We ran PBEsol on the band of the antisymmetric deformation of CH3 bonded to O (mixed with the umbrella of CH3 bonded to O; 16 modes per cell) on OCH₃-terminated α-cristobalite SiO₂(101) (4.9 OCH₃/nm²) (1.6 nm² cell) (remark: not checked against measurements; rough, from few k-points) and found that its in-plane infrared intensity Ix + Iy per cell is 84 km/mol.
We ran PBEsol on the band of the bend of CH bonded to two C and Hf (mixed with the rock of CH3 bonded to N; the 3rd highest in wavenumber of 6 such; 2 modes per cell) at the reacting site after the step Si-H* + HfCp(NMe2)3 → Si-Hf(C5H5)(NMe2)2* + HNMe2 on Si(100)-(2×1), with one H on each dimer atom (1.2 nm² cell) (remark: not checked against measurements; the product may have lower forms) and found that its integrated IR absorption intensity per cell, polarised along the surface normal is 0.6 km/mol.